Computed values

Within r2SCAN+rVV10, a random alloy of GaSe$_{0.375}$S$_{0.625}$ (space group No. 194) is found to have a mixing energy of 4.5 meV/atom, an interaction parameter of 0.039 eV per shared site, a density of 4.35 g/cm³ and a volume above Vegard's law of 0.4 %.
A random alloy of Ti$_{2}$Al$_{0.25}$Sn$_{0.75}$C (space group No. 194) was studied in DFT (r2SCAN), where its mixing energy equals -15.7 meV/atom, its interaction parameter equals -0.336 eV per shared site, its density equals 5.79 g/cm³ and its volume above Vegard's law equals -0.3 %.